PbGa2O4 (Ama2)
functional: r²SCAN, Reuss's bound at 300 K
Reuss bulk modulus at 300 K by r2SCAN: 63.8 GPa

rhombohedral intermetallic Y2AgZn16 (R3m)
functional: r²SCAN, Reuss's bound at 300 K
Reuss bulk modulus at 300 K by r2SCAN: 88.4 GPa